Calculations on Zn$_{2}$Ir$_{3}$Y$_{3}$Mg (Amm2) with PET-MAD-S 1.6 (machine-learned potential) (remark: without LO-TO splitting) yield a highest Γ-point phonon frequency of 290 cm^-1.

Calculations on Sn3PO4F3 (P1) with HSE06 hybrid DFT yield a length of lattice vector a of 12.22 angstrom and a lattice constant c of 4.689 angstrom.

Calculations on the (111) surface of L12 TiAl3 (Pm-3m) (4.6 Å film) with HSE06 hybrid DFT yield an ionization energy of 4.6 eV.

With HSE06 hybrid DFT, we obtain for a neutral iodine vacancy defect (site 3 of 3) in CuI$_{3}$ (P$\bar{1}$) (supercell size: 32 atoms) an average DOS within approximately ±0.4 eV of the Fermi level of 0.454 states/eV per atom.

With rev-vdW-DF2, we obtain for a (100) slab of Zn$_{5}$Ti$_{2}$Si (Pbam) (t$_{film}$ = 8.2 Å) (remark: doubtful: it includes the strain energy of another functional's geometry) a specific surface energy of 2.0 J m-2.

With SOGGA11, we obtain for an aluminum substitutional on iron in Fe$_{2}$BaC$_{2}$ (I4/mmm) (1 of 10 replaced) an average DOS within approximately ±0.4 eV of the Fermi level of 0.677 states/eV per atom.

With GW (G0W0 from r²SCAN), we obtain for a neutral Se vacancy in Pb5SSe2Te2 (C2/m) (30-atom cell) a calculated maximum gap around the Fermi energy of 0.950 eV and a calculated HOMO-LUMO gap of 0.950 eV.

With r²SCAN+SOC, we obtain for SnInPt$_{2}$Ba (P2$_{1}$/m) (remark: doubtful: it includes the strain energy of another functional's geometry) an E$_{form}$ of -0.8 eV per atom.

With BLYP, we obtain for a (101) slab of cadmium(II) telluride (P4$_{2}$/mnm) (t$_{film}$ = 11.9 Å) (remark: doubtful: it includes the strain energy of another functional's geometry) a specific surface energy of 0.1 J m-2.

With r2SCAN meta-GGA, we obtain for a neutral vanadium vacancy defect (site 2 of 2) in AlV$_{2}$ScO$_{6}$ (R3) (supercell size: 40 atoms) an average DOS within approximately ±0.4 eV of the Fermi level of 0.222 states/eV per atom, a degree of spin polarisation around E$_{F}$ of 99.95 %, a total magnetic moment per cell of 11 μB and a highest spin magnetic moment among all atomic sites of 1.632 μB.

Calculations on N substituting for O in AuO (P21/c) (1 in 16) with r²SCAN+D4 yield a total magnetic moment per cell of 1 μB and a highest spin magnetic moment among all atomic sites of 0.615 μB.

With HSE06+D3(BJ), we obtain for a neutral sulfur vacancy defect (site 5 of 5) in Sn$_{3}$Hf$_{2}$S$_{10}$ (P$\bar{3}$m1) (supercell size: 45 atoms, reference: pure elements) (remark: doubtful: it includes the strain energy of another functional's geometry) a formation energy E$_{f}$ of 2.1 eV.

With HISS, we obtain for a neutral zinc vacancy defect in Cr$_{2}$ZnTe$_{4}$ (Fd$\bar{3}$m) (supercell size: 28 atoms) a total magnetic moment per cell of 22.75 μB and a highest spin magnetic moment among all atomic sites of 3.493 μB.

Calculations on Te$_{5}$S (P1) with r²SCAN+D3(BJ)-ATM+SOC yield an average volume per atom of 33 A^3/atom.

With HSE06 hybrid DFT, we obtain for a (0001) slab of elemental iron (R$\bar{3}$m) (t$_{film}$ = 19.3 Å) a workfunction of 4.7 eV. As measured, Fe (Im-3m) has a work function of 4.81 eV.

With DFT (PBEsol), we obtain for Zr$_{2}$Er$_{2}$O$_{7}$ (C2/m) a total magnetic moment per atom of 0.5 Bohr magnetons per atom.

Calculations on Ba3NiO4 (R-3c) with PBEsol+DMFT yield a largest long-lived d-shell local moment in the paramagnetic state of 1.880 μB and a maximum instantaneous local moment of a d shell of 1.924 μB.

With DFT (PBEsol), we obtain for Mn substituting for Co (12-fold site) in Co21B6Sn2 (Fm-3m) (1 in 21) an average DOS within approximately ±0.4 eV of the Fermi level of 1.223 states/eV per atom, a degree of spin polarisation around E$_{F}$ of -17.60 %, a total magnetic moment per cell of 11.94 μB and a highest spin magnetic moment among all atomic sites of 2.087 μB.

Calculations on Ni$_{4}$CaBaGe$_{2}$ (P$\bar{6}$m2) with PET-OMat-S (machine-learned potential) yield an E$_{form}$ of -0.4 eV per atom.

With DFT-LDA, we obtain for a neutral aluminum vacancy defect (next to 6 Al and 8 Co) in Al$_{5}$Co$_{4}$Ir (Cmmm) (supercell size: 40 atoms, reference: pure elements) (remark: doubtful: it includes the strain energy of another functional's geometry) a formation energy E$_{f}$ of 3.6 eV.

Calculations on a (11$\bar{2}$0) slab of IrCuS$_{2}$ (R$\bar{3}$m) (t$_{film}$ = 14.3 Å) with optB86b-vdW (remark: doubtful: it includes the strain energy of another functional's geometry) yield a specific surface energy of 1.2 J m-2.

Calculations on WV$_{2}$B$_{6}$ (P6/mmm) with r2SCAN meta-GGA yield a length of lattice vector a of 5.228 angstrom, a lattice constant c of 3.091 angstrom, a ρ$_{calc}$ of 7.955 g cm⁻³, a nearest-neighbor distance averaged over all atoms of 1.913 angstrom and a shortest interatomic distance d$_{min}$ of 1.705 angstrom.

With DFT (PBEsol), we obtain for AgV$_{3}$S$_{6}$ (R$\bar{3}$) an average volume per atom of 17 A^3/atom.

With PET-MAD-S 1.6 (machine-learned potential), we obtain for rubidium calcium trichloride (P4/mbm) an average volume per atom of 30 A^3/atom.